At the r2SCAN+D4 level, HfSe₃ (P2₁/m) shows a theoretical density of 7.21 g/cm³ and an energy above the lowest-energy combination of other phases of -7 meV/atom. At the DFT (r2SCAN) level, RbSnO(AsO₄) (Pna2₁) shows a shear modulus of 42 GPa and an E-modulus of 106 GPa. At the DFT (r2SCAN) level, a (01-12) slab of MgNi₆Si₄ (R-3m) (no spin) shows a vacuum work function of 4.37 eV. At the r2SCAN+U level, ordered In₁.₇₅Ga₀.₂₅V₂O₇ (C2) (remark: the magnetic order is undecided) shows a net magnetic moment μ of 0.18 μB/atom.